* a-ZrO₂/a-Al₂O₃ stack, Zr atom (bonded to 4 O at 1.94 to 2.01 Å; 2.4 Å from the defect's centre; 1.1 Å into the amorphous ZrO2 from the interface) at an O vacancy (charge +2; 1.1 Å into the amorphous Al2O3 from the interface) in a stack: HSE06 (remark: one small model of the interface) intrinsic-atomic-orbital (IAO) charge of Zr (ground state) 1.66 e